Computed values

With LAK on r2SCAN geometries, we obtain for a Zn atom (bonded to 4 O; 3.32 Å from the defect) at an O vacancy holding two H (charge +2; as one H on metal and a hydroxyl; the missing O was bonded to 2 Ga and 1 Zn; nearest metals Ga at 1.8 Å, Ga at 2.1 Å, Zn at 2.5 Å, Ga at 2.9 Å and Ga at 3.1 Å) in non-crystalline Ga-Zn oxide of metal composition Ga:Zn = 5:1 (remark: such values missed their lab check; a learned potential made the glass) a ⁶⁷Zn C_Q of -24.9 MHz. Calculations on an In atom (bonded to 6 O; 3.43 Å from the defect) at an O vacancy holding two H (charge 0; as two H on metals; the missing O was bonded to 1 In and 2 Ga; nearest metals Ga at 2.0 Å, Ga at 2.1 Å, In at 2.4 Å, In at 2.9 Å and Ga at 3.6 Å) in non-crystalline In-Ga oxide of metal composition In:Ga = 2:1 with HSE06 on r2SCAN geometries (remark: such values missed their lab check, which had only other elements; a learned potential made the glass) yield a ¹¹⁵In quadrupolar coupling constant C_Q of 208 MHz. Calculations on C on Si's site next to S on O's site in α-quartz SiO2 in P3221 (charge +1, spin 1/2, about C1 symmetry, nucleus: O with 2 Si at 1.61 Å, 3.17 Å from the atom with the most spin) with DD-PBE0 on HSE06 geometries yield a ¹⁷O Fermi contact term of -7.71 MHz, a uniaxial hyperfine constant b of the oxygen-17 nucleus (A∥ = a + 2b) of -1.97 MHz, a ¹⁷O quadrupolar coupling constant C$_{Q}$ of -5.45 MHz and a spin density integrated over the atom's Voronoi cell of 0.016 electrons. With RPBE//r2SCAN+rVV10, we obtain for the etch step (*Si)2(*SiF)SiF + F(g) → (*Si)2SiF2 + *SiF• (F• breaking the Si-Si dimer bond) on Si(100)-(2×1) slab fully F-capped at the dimers, one F per dimer atom (1.18 nm² cell) (remark: not checked against measurements) a reaction energy from the separated reactants to the product of -3.57 eV. Calculations on N on O's site next to Zr on La's site in hexagonal La2O3 in P-3m1 (charge +3, spin 1/2, on the O site with 4 La at a mean 2.39 Å, about C1 symmetry, nucleus: La with 7 O at 2.31 to 2.94 Å and 1 N at 2.70 Å, 2.7 Å from the atom with the most spin) with HSE06 hybrid DFT yield a spin density integrated over the atom's Voronoi cell of 0.021 electrons, an integrated s spin density inside the atomic PAW sphere of 0.001 electrons, a l = 1 component of the spin population in the atom's PAW sphere of 0.005 electrons, a d-projected spin magnetization within the atom's PAW sphere of 0.006 electrons and a f-orbital spin population in the atom's PAW sphere of 0.004 electrons. With r2SCAN+rVV10 on rescaled r2SCAN geometries, we obtain for interstitial O in Nb4N3 in I4/mmm (most stable site, O taken from H2O with release of H2) (remark: not checked against measurements; the lowest interstitial has a host atom off its site, which may take a high barrier to reach; in the undisturbed crystal it would dissolve less, bind to vacancies more strongly and perhaps move faster) a solution energy without ZPE correction of -0.29 eV and a ΔE$_{sol}$ (with r2SCAN ZPE correction) of -0.52 eV. Calculations on aniline adsorbed on Ge(111), with one Cl on each top Ge atom (coverage 0.80 per nm², intact) with HSE06-D3//r2SCAN+rVV10 (remark: not checked against measurements) yield a binding energy to the surface (negative if bound) of -0.42 eV. Calculations on the reaction in which HO$_{2}$⁻ in water oxidizes the silicon–silicon bond of the Si model cluster Si(SiH$_{3}$)F$_{2}$-SiH$_{3}$ (1 further explicit water, etchant at 1 mol/L, multistep oxidation) with ωB97M-V/SMD//B3LYP-D4 (remark: this method missed its lab check; with so few waters the barrier may be far off) yield an effective activation Gibbs energy at 25 °C (maximum rise above the lowest preceding minimum, reactants included) of 27.3 kJ/mol and a common logarithm of the transition-state theory (TST) rate per bond per second in 1 molar etchant at 25 °C of 8.0. Calculations on AlH2(N(CH3)3) adsorbed on Al/Cu-terminated η2-CuAl(001) (axes b < c < a) with RPBE//rev-vdW-DF2 (remark: the same calculation in rev-vdW-DF2 missed its lab check) yield a formation energy taking Al(s), CH$_{4}$(g), NH$_{3}$(g) and H$_{2}$(g) as the reference states of 2.43 eV. With optB86b-vdW on r2SCAN geometries, we obtain for Sb migration by the vacancy mechanism in TiTaN2 in I41/amd (an ordered alloy, on N's site, paired with a vacancy of N) (remark: not checked against measurements; activation energies built on it missed their lab check) a barrier to long-range 3D migration of 2.80 eV and an E$_{saddle}$,max (solute hops) − E$_{min}$ (solute–vacancy pair) of 1.66 eV. With r2SCAN-D4/SMD//B3LYP-D4, we obtain for aqueous In-O scission with H$_{2}$O$_{2}$ as the etching species (no O-O cleavage, In(OH)F(H$_{2}$O)-OIn(OH)$_{2}$(H$_{2}$O) cluster for In$_{2}$O$_{3}$) (3 further explicit waters, etchant at 1 mol/L, a path on which the metal first binds the new group) (remark: this method missed its lab check; includes the metal's uptake of water; the metal may hold too few waters; forms with a further bridge, which can be much lower, were left out) a relative Gibbs energy of the pre-reactive complex (25 °C, separated reactants as zero) of -76.1 kJ/mol, a ΔG‡(TS1) vs. separated reactants (In–O formation, 25 °C) of -52.4 kJ/mol, a relative Gibbs energy ΔG of the intermediate (bond uncleaved, incoming non-water group bound to the metal, 25 °C, separated reactants as zero) of -75.0 kJ/mol, a free energy of the second transition state (In–O bond breaking) relative to the isolated reactants at 25 °C of -36.4 kJ/mol and a ΔG$_{PC}$ relative to isolated reactants (T = 25 °C) of -50.3 kJ/mol. Calculations on gaseous SeF2 (name: selenium difluoride) with binary-encounter-Bethe (BEB) theory on Hartree-Fock orbitals with an ωB97M-V threshold (remark: this method missed its lab check) yield a peak total electron-impact ionisation cross-section of 5.26 Å². With RPBE ΔSCF on r2SCAN+rVV10 geometries, we obtain for a C atom (in C8H24N4Ta; bonded to 3 H and N; one of 7 alike) of reacted Ta(NMe2)5 (split into C8H24N4Ta (on Si and Ti) and C2H6N (on Ti)) on pristine (001) facet of C54-type TiSi$_{2}$ (coverage 0.64 per nm²) (remark: not checked against measurements; the thin slab distorts; the surface is metastable, as it has a lower form; other products may be lower) a C 1s binding energy plus the adsorbate-free surface's work function, minus the 1s binding energy of C bonded to 3 H and N in gas-phase Ta(NMe2)5 of -1.40 eV. Calculations on the gas-phase abstraction Ta(CH3)3Cl2 + H → Ta(CH2)(CH3)2Cl2 + H2 with ωB97X-D3(BJ) yield an entropy change of the reaction at 298 K and 1 bar of 32.7 J/(mol K) and a ΔZPVE from reactants to products of -8.1 kJ/mol. With harmonic transition-state theory on rev-vdW-DF2, we obtain for the surface reaction Si$_{3}$H$_{8}$_ad → SiH$_{3}$SiHSiH$_{3}$_ad + H_ad on Si-terminated NbSi$_{2}$(10$\bar{1}$2) in the presence of 5.2 coadsorbed I per nm² (1.53 nm² cell) (remark: this method missed its lab check on clean surfaces' barriers; the surface itself rearranges; the layer rearranges into a higher form than its reference, and a lower one may exist) a log10 of the backward rate constant in site⁻¹ s⁻¹ at 300 °C and unit coverages of 6.1. Calculations on an ordered monolayer of the thiol C8H18S (R-SH → RS* + ½ H2, R = octyl) on uncoated W$_{2}$N(001) in the tetragonal β-Mo$_{2}$N structure type with r2SCAN+rVV10 on rev-vdW-DF2 geometries (remark: this kind of calculation missed its lab check) yield a surface coverage giving the lowest energy per molecule, out of 3.64 and 5.46 of 5.46 molecules/nm². With HSE06 at r2SCAN's lattice, we obtain for F on O's site next to Si on Y's site in cubic Y2O3 in Ia-3 (charge -1, C1 symmetry, local vibrational mode: the highest of 2, mainly a stretch of O-Si) (remark: its lab check passed, but had no case like this) a vibrational frequency in the harmonic approximation of 763 cm^-1. With r2SCAN meta-GGA, we obtain for oxygen interstitial migration in niobium(III) nitride in P$\bar{6}$m2, #187 (at the highest saddle for diffusion in three dimensions, O next to 1 N and 2 Nb) a q$_{Bader}$(O) of -1.01 e and a Bader atomic volume of oxygen of 7.6 Å³. With HSE06 hybrid DFT, we obtain for an O vacancy with added H near the interface of orthorhombic Hf$_{0.5}$Zr$_{0.5}$O$_{2}$(100) on amorphous Al$_{2}$O$_{3}$ (0.0 Å into the amorphous Al2O3 from interface 1) (remark: one site in one model; a lower structure may be missing; the passivant doesn't stay bonded at the defect; its depth differs with its charge; not checked against measurements) a binding energy with respect to atomic H (positive = exothermic binding), q = +2 → +2 of 1.20 eV, a binding energy (positive if bound) relative to a free H atom (Fermi level at the VBM of orthorhombic Hf0.5Zr0.5O2) of 5.85 eV and a binding energy (positive if bound) relative to a free H atom (Fermi level at mid-gap of orthorhombic Hf0.5Zr0.5O2) of 3.06 eV. With RPBE ΔSCF on r2SCAN+rVV10 geometries, we obtain for a C atom (bonded to 3 H and B, and to Ir of the surface; one of 3 alike) of intact adsorbed BMe3 on pristine iridium (111) substrate (coverage 0.98 per nm²) (remark: not checked against measurements; at best metastable, as a reacted form is lower) a core-level C 1s binding-energy shift (relative to C bonded to 3 H and B in gaseous BMe3, after adding the adsorbate-free surface's work function) of -0.85 eV. With PBEsol on HSE06 geometries, we obtain for S on C's site next to Ti on Si's site in 4H-SiC in P63mc (4H polytype, charge 0, spin 1, on the quasi-cubic site of C and the quasi-cubic site of Si, about C3v symmetry, nucleus: Ti with 4 C at 2.05 to 2.50 Å and 1 S at 2.31 Å, part of the defect and with the most spin) (remark: not checked against measurements) a ⁴⁷Ti quadrupolar coupling constant of 25.2 MHz. Calculations on an O atom (bonded to 1 Ga and 2 Zn; 3.00 Å from the defect) at an O vacancy holding one H (charge +1; as H on metal; the missing O was bonded to 1 Ga and 3 Zn; nearest metals Ga at 1.8 Å, Zn at 2.1 Å, Zn at 2.4 Å, Zn at 2.5 Å and In at 3.2 Å) in amorphous In-Ga-Zn-O (In:Ga:Zn = 3:2:1) with LAK on r2SCAN geometries (remark: such values missed their lab check; a learned potential made the glass) yield a nuclear quadrupole coupling constant C_Q of ¹⁷O of 4.09 MHz. Calculations on SiH$_{3}$CH$_{3}$* → CH$_{3}$* + SiH$_{3}$* on Co/Si-terminated CoSi$_{2}$(110) with RPBE//rev-vdW-DF2 (remark: it probably has a faster way to split; only an estimate, as no saddle converged) yield an E$_{TS}$ relative to the gas-phase reactant of 1.06 eV. Calculations on bulk diffusion of Hf in Ru with DFT (PBEsol) (remark: the same calculation in r2SCAN missed its lab check) yield a sum of migration energy and any defect formation energy of 5.12 eV. Calculations on the 36 Zn atoms in non-crystalline Ga-Zn oxide of metal composition Ga:Zn = 1:1 (defect-free, quenched sample 5) with r2SCAN with semicore states (remark: such values missed their lab check; a learned potential made the glass) yield an absolute zinc-67 quadrupolar coupling C_Q averaged over all zinc atoms of 24.5 MHz, a mean absolute ⁶⁷Zn quadrupolar coupling constant C_Q over the 3 sites coordinated by 3 O atoms of 49.6 MHz, a mean absolute ⁶⁷Zn quadrupolar coupling constant C_Q over the 26 sites coordinated by 4 O atoms of 22.0 MHz and a mean absolute ⁶⁷Zn quadrupolar coupling constant C_Q over the 6 sites coordinated by 5 O atoms of 22.0 MHz. With DD-PBE0 on r2SCAN geometries, we obtain for an extra Bi atom in porous organosilicate dielectric (SiCOH) with 2 CH3 : 3 Si (charge +1, Fermi level at mid-gap, mean over cells' lowest sites) (remark: not checked against measurements; the glass is a bond-switching model) a solution energy (atomic Bi reference) of 0.32 eV. With r2SCAN on HSE06 geometries, we obtain for the gallium-oxygen pair (Ga$_{Al}$–O$_{i}$) in corundum (aluminum(III) oxide) (charge +1, spin 1/2, about C1 symmetry, nucleus: O with 1 O at 1.32 Å and 1 Al at 1.77 Å, part of the defect and with the most spin) a ¹⁷O quadrupolar coupling constant C$_{Q}$ of 15.1 MHz and a spin density integrated over the atom's Voronoi cell of 0.480 electrons. With ωB97X-D3(BJ), we obtain for the complex between the products Rh(CH$_{2}$CHCH$_{2}$)$_{2}$(CH$_{3}$CH$_{2}$O) and CH$_{3}$CHCH$_{2}$ of the gas-phase Rh(CH$_{2}$CHCH$_{2}$)$_{3}$ + CH$_{3}$CH$_{2}$OH protolysis (singlet) a hydrogen–carbon distance for the bond that the reaction forms of 1.10 Å and a H–C Mayer BO (bond made in the reaction) of 0.95. With r2SCAN ΔSCF on r2SCAN+rVV10 geometries, we obtain for an N atom (in C2H6N; bonded to 2 C, and to 2 W of the surface; one of 2 alike) of the adsorbed product of the step Ti(NMe2)3* → Ti(NMe2)2* + NMe2* (earlier: Ti(NMe2)4 dissociates at its bond to NMe2) on pristine tungsten (110) substrate (coverage 0.88 per nm²) (remark: not checked against measurements; the product may have lower forms) a N 1s BE shift vs. N bonded to 2 C and Ti in Ti(NMe2)4(g) (adsorbate-free surface WF added) of 0.64 eV, an initial-state part of the N 1s shift (relative to N bonded to 2 C and Ti in gaseous Ti(NMe2)4, after adding the adsorbate-free surface's work function) of 2.80 eV and a final-state (screening) part of the N 1s shift (relative to N bonded to 2 C and Ti in gaseous Ti(NMe2)4, after adding the adsorbate-free surface's work function) of -2.16 eV. Calculations on the reaction Sn* + 4 F* + 2 CO(g) → Sn vacancy + SnF4(CO)2(g) at a top Sn atom (originally bonded to 5 O and 1 F) on fluorinated rutile SnO$_{2}$(110) (9.3 F/nm²) (1.29 nm² cell) with RPBE//r2SCAN+rVV10 (remark: not checked against measurements; sensitive to the slab's thickness) yield an overall reaction energy per atom removed of 2.58 eV. With r2SCAN-D4/SMD//B3LYP-D4, we obtain for the breaking of the Si-Ge bond in a cluster model of SiGe, Si(GeH$_{3}$)(OH)$_{2}$-GeH$_{3}$, on reaction with OH⁻ in the aqueous phase (no further explicit waters, etchant at 1 mol/L, associative path) (remark: this method missed its lab check; with so few waters the separated reactants lie too high, so the etchant seems too reactive) a relative Gibbs energy of the pre-reactive complex (25 °C, separated reactants as zero) of -66.3 kJ/mol, a Gibbs free energy of the first transition state (Si-O bond formation and H transfer) relative to the separated reactants at 25 °C of -7.4 kJ/mol, a Gibbs free energy of the first intermediate (adduct) relative to the separated reactants at 25 °C of -63.3 kJ/mol, a relative Gibbs energy ΔG of INT2 (bond cleaved, incoming group bound to the central atom, 25 °C, separated reactants as zero) of -100.4 kJ/mol, a Gibbs free energy of TS3 (H transfer) relative to the separated reactants at 25 °C of -93.9 kJ/mol and a ΔG$_{PC}$ relative to isolated reactants (T = 25 °C) of -140.8 kJ/mol. Calculations on KTaO3 in Pm-3m (cubic perovskite structure, in shear on (001) along [110], other stresses relaxed) with DFT (PBEsol) (remark: past the first instability in r2SCAN) yield a τ$_{true}$(γ = 7%) of 6.98 GPa, a τ$_{true}$(γ = 10.5%) of 10.5 GPa, a τ$_{true}$(γ = 14%) of 14.2 GPa, a τ$_{true}$(γ = 17.5%) of 17.9 GPa, a τ$_{true}$(γ = 21%) of 21.7 GPa and a τ$_{true}$(γ = 24.5%) of 25.4 GPa.